Computed values

Crystal  Case  Functional  ⁶⁹Ga quadrupolar coupling constant C_Q [MHz]  Integrated spin magnetization in the atom's Voronoi volume [electrons]
alpha-GaN  Zn_Ga-Mn_Ga complex, charge -1, spin 2, about Cs symmetry, nucleus: Ga with 4 N at 1.95 Å, 3.2 Å from the atom with the most spin, mean of 2 alike  PBEsol on HSE06 geometries  -2.26  0.006